[PET-MAD-S 1.6 (machine-learned potential)] Sn8Ge3Si5 in Pm, Pb substituting for Sn (site 7 of 8), 1 in 16: substitution energy E_sub = 0.44 eV
[DFT (r2SCAN)] Ni6PdW in No. 123, Co_Pd, on 1 of 4 sublattice sites (remark: doubtful): substitution energy E_sub = 0.15 eV
[DFT (r2SCAN)] TaLaBa2O6 in No. 148, Te_Ta, on 1 of 4 sublattice sites (remark: doubtful): substitution energy E_sub = 8.06 eV
[DFT (r2SCAN)] Hg10SSeTe8 in No. 1, Bi_Te (site 7 of 8), on 1 of 16 sublattice sites: substitution energy E_sub = 1.17 eV
[WC] Cu3Sr5 in No. 69, Pd_Cu (8-fold site), on 1 of 12 sublattice sites (remark: doubtful: it includes the strain energy of another functional's geometry): substitution energy E_sub = -1.53 eV
[PET-OMat-S (machine-learned potential)] ZnZrY in No. 63, Hf_Zr, on 1 of 12 sublattice sites: substitution energy E_sub = 0.10 eV
[hybrid DFT (HSE06)] K2NiF4-type Ca2SiO4, Sn_Ca, on 1 of 10 sublattice sites (remark: doubtful: it includes the strain energy of another functional's geometry): substitution energy E_sub = 5.64 eV
[DFT-PBEsol] Ti3NbO8 in No. 25, F_O (site 2 of 6), on 1 of 16 sublattice sites: substitution energy E_sub = 0.57 eV
[PET-OMat-S (machine-learned potential)] AsP3 in No. 146, Si_As, on 1 of 18 sublattice sites: substitution energy E_sub = 0.29 eV
[hybrid DFT (HSE06)] B4PAs2Sb in R3m, C substituting for B (next to 4 As), 1 in 16: substitution energy E_sub = 3.20 eV
[r2SCAN+rVV10] HfCaLi2F8 in No. 82, Cl_F (next to 1 Hf and 1 Li), on 1 of 32 sublattice sites (remark: doubtful: it includes the strain energy of another functional's geometry): substitution energy E_sub = 3.18 eV
[DFT (r2SCAN)] GeS2 in No. 137, W_Ge, on 1 of 8 sublattice sites (remark: doubtful: it includes the strain energy of another functional's geometry): substitution energy E_sub = 0.45 eV